Computed values

* Cu₂ZnNiO₅ (space group No. 8): r²SCAN+U (remark: the magnetic order is undecided) net spin moment 0.1 μB/atom
* Zr₆MnBi₂ (space group No. 189), double counting: fixed, bands: pbesol, kelvin: 600: PBEsol+DMFT at 600 K with a fixed double counting smaller of the magnetic-ion shares of the valence and conduction band edge states in DMFT, taken as 0 when no gap exists or a wide band sets it 0.00 %
* KCaLaGd2Y2O5Cl6 (space group Cm): r2SCAN meta-GGA atomic volume 24 Å3/atom
* Sr₂LaTaO₆ (space group No. 1): r2SCAN meta-GGA calculated VBM–CBM gap 4.3 eV